crystal  space group  system  method  remark  E_form [eV]
PtPd9Ag2  P4/mmm  neutral Ag-on-Pd antisite (Ag(Pd)) (site 2 of 4), vs. pure elements, 24 atoms/cell  PBEsol  -  -0.1
Na2Nb2Se3S  P3m1  neutral H interstitial, 32-atom cell, from the pure elements  r2SCAN+rVV10  -  0.7
MnSnS4  -  neutral vacant Sn site (Vac(Sn)) in a sheet, vs. pure elements, 36 atoms/cell  PBEsol  -  2.4
In2GaAl3Sb6  P-4m2  neutral vacant Sb site (Vac(Sb)) (site 3 of 3), vs. pure elements, 24 atoms/cell  AM05  doubtful: it includes the strain energy of another functional's geometry  2.8
FeRhNi6  P-6m2  neutral Fe-on-Ni antisite (Fe(Ni)) (site 2 of 2), vs. pure elements, 24 atoms/cell  PBEsol  -  0.0
Sc2IrCu  P4/mmm  neutral vacant Ir site (Vac(Ir)), vs. pure elements, 32 atoms/cell  optB88-vdW  doubtful: it includes the strain energy of another functional's geometry  2.7
InGa5P3Sb3  P1  neutral Sb-on-Ga antisite (Sb(Ga)) (site 2 of 5), vs. pure elements, 24 atoms/cell  PET-OMat-S (machine-learned potential)  -  1.5
Mn2PtNi5  Pbam  neutral vacant Pt site (Vac(Pt)), vs. pure elements, 32 atoms/cell  PET-OMat-S (machine-learned potential)  -  2.4
Ba2LuBiO6  C2/m  neutral vacant O site (Vac(O)) (4-fold site), vs. pure elements, 30 atoms/cell  r2SCAN  -  2.8
Ga2BP3  P3m1  neutral vacant P site (Vac(P)) (next to 1 B), vs. pure elements, 24 atoms/cell  r2SCAN  -  3.2
TaNb4Cu4Si4  I4/m  neutral Cu vacancy, 26-atom cell, from the pure elements  HSE06  doubtful: it includes the strain energy of another functional's geometry  1.4
Sr2CuSi  R3m  neutral H interstitial, 28-atom cell, from the pure elements  PBEsol  -  -0.5